DFT results

2H-MoS2 (space group P63/mmc), Cl on S's site next to Se on S's site, 2H polytype, at the measured lattice, charge +1 / r²SCAN (remark: such values missed their lab check, which had only other elements) / initial-state Mo 3d core-level binding-energy shift relative to the perfect crystal, averaged over 3 atoms 1.9 Å from the defect center: 0.58 eV / initial-state S 2p core-level binding-energy shift relative to the perfect crystal, averaged over 6 atoms 3.5 Å from the defect center: 0.46 eV / initial-state S 2p core-level binding-energy shift relative to the perfect crystal, averaged over 5 atoms 3.6 Å from the defect center: 0.42 eV